[r²SCAN] low-density non-crystalline InGaZnO4 (mass density 5.53 g/cm³), In atom (bonded to 6 O; to 5 O without the defect; 2.56 Å from the defect) at interstitial H (charge -1; as a hydroxyl; nearest metals Ga at 2.4 Å, In at 2.6 Å, In at 2.7 Å, Ga at 2.7 Å and Ga at 2.9 Å) (remark: not checked against measurements; a learned potential made the glass; metals trap two of the electrons, and in HSE06 such forms are almost never as stable as charge +1; without the cell's charged background, about 0.2 eV higher per unit of positive charge; with the core hole its sign may differ): initial-state In 1s core-level binding energy shift relative to the In average in the defect-free film = -0.20 eV, In 1s binding energy shift in the initial-state approximation, relative to the same atom without the defect = -0.26 eV
[r²SCAN on r²SCAN+rVV10 geometries] α-cristobalite SiO2(101) with 4.9 single silanols per nm², Al atom (in C2H5Al; bonded to 2 C, and to 2 O of the surface) of the adsorbed product of the step O-AlMe2* + H → O-AlMe(CH2)* + H2 (earlier: AlMe3 monomer binds at O-H and loses Me as CH4), coverage 0.61 per nm² (remark: the product may have lower forms): Q_Bader of Al (ground state) = 2.38 e, Bader charge of Al with the core hole (hole charge included) = 2.62 e, number of electrons gained by the adsorbate on core-hole formation from Bader analysis, which overestimates the charge transfer = 0.24